Calculated properties

According to MACE-MPA-0 (machine-learned potential), In2NAs (R3m) (+0.8% biaxial strain in the (0001) plane) has an E_strain of 1.036 meV/atom and a mean biaxial stress (tension positive) of 0.926 GPa.